First-principles data

crystal, system, functional, remark, E_b = [n E_adatom/slab − E_cluster/slab − (n − 1) E_slab]/n [eV], "average binding energy per atom of the supported cluster, free-atom reference (positive = bound) [eV]", binding energy relative to separate adsorbed clusters of 2 and 2 atoms (positive if bound) [eV]
"4-atom Cu cluster on hydroxylated monoclinic HfO2(-111), with 2.3 terminal OH and 2.3 bridging OH per nm²", "lowest-energy structure found, unreacted with the surface", HSE06+D3(BJ)//r2SCAN+rVV10, the same calculation in r2SCAN+rVV10 missed its lab check, 1.23, 2.31, 0.86